DFT results

formula	space group	case	method	calculated band-gap energy [eV]	experimental value
TiGaAl	I41md	uniaxial strain ∥ [001]: +3%, transverse dimensions constant	PBEsol	0.00	-
Cs2LiInBr6	Fm-3m	at 1.5 GPa	PBE	1.45	-
cubic RbPbBr3	Pm-3m	-	GW (G0W0@PBE)	2.78	-
Zn2SnSiO6	R3	+3% biaxial strain in (11-20), no Poisson relaxation	HSE06@PBE	3.34	-
Sb2Se3	Pnma	-	r2SCAN+D3(BJ)	0.97	band gap = 1.2 eV (300 K)
cubic PbTiO3	Pm-3m	started as Pmmm	HSE06	2.68	-
Pt2Cu	I4/mmm	-	WC	0.00	-
Zr2Ti2Hf3Si5	C2	under 4.5 GPa pressure	PBEsol	0.00	-